Computed values

PBE predicts that a neutral gallium vacancy in ordered Al₁.₅Ga₀.₅O₃ (space group R3̄, no. 148) (40-atom supercell) has an average nearest-neighbor outward relaxation at the defect site of 0.122 Å and a largest displacement magnitude among host-lattice atoms of 0.131 Å.
r2SCAN gives a neutral platinum vacancy in half-Heusler MnPtSb (24-atom supercell) an average nearest-neighbor outward relaxation at the defect site of -0.104 Å and a largest displacement magnitude among host-lattice atoms of 0.136 Å.